First-principles data

1. Zr2TiCu (space group P4/mmm), +3% biaxial strain in the (100) plane: r²SCAN density of electronic states g(E) within roughly 0.2 eV on either side of the Fermi level 0.775 states/eV per atom, avg. Fermi velocity v<sub>F</sub> 2.781 10⁵ m/s, energy relative to the unstrained structure 19.92 meV atom⁻¹, average in-plane stress (tensile positive) 5.377 GPa
2. cubic MoP<sub>2</sub> (space group Fd-3m): rev-vdW-DF2 density of electronic states g(E) within roughly 0.2 eV on either side of the Fermi level 0.784 states/eV per atom, elastic tensor component C<sub>11</sub> 48.80 GPa, elastic tensor component C<sub>12</sub> 45.68 GPa, elastic tensor component C<sub>44</sub> -1.72 GPa